Task: estimate the CHGNet 0.3.0 (machine-learned potential) result for Al4Se4TeS (Pmm2) (+1.5% biaxial strain in the (100) plane).
Answer: E(ε) − E(0) 1.160 meV per atom and direction-averaged in-plane stress σip (positive for tension) 0.413 GPa